crystal & space group & system & theory & result \\
\hline
Rb$_{2}$TlYF$_{6}$ & Fm$\bar{3}$m & - & r2SCAN0 & energy of formation -3.34 eV/atom \\
RbInSn$_{2}$Te$_{6}$ & P1 & - & r2SCAN meta-GGA & density 4.90 g/cm³; energy above competing phases -1 meV/atom; cohesive energy 2.80 eV/atom \\
La2BiSb & R-3m & - & r2SCAN+rVV10 & theoretical band gap 0.00 eV \\
CoF & Fm$\bar{3}$m & double counting: following, kelvin: 600 & PBEsol+DMFT at 600 K & magnetic ions' share of the states at the poorer edge of the gap by DMFT, taken as 0 if there is no gap or a wide band sets it 0.0 % \\
NaBr$_{2}$ & C2/m & - & r2SCAN meta-GGA & energy of formation -1.18 eV/atom \\
Ga$_{2}$Cr$_{3}$O$_{8}$ & P1 & - & r2SCAN+U & energy of formation -2.18 eV/atom \\
TlScZrS$_{6}$ & C2/m & - & r2SCAN meta-GGA & net moment 0.00 μB/atom \\
Y12Pd2Pb3 & I4/mmm & - & r2SCAN meta-GGA & net moment 0.04 μB/atom \\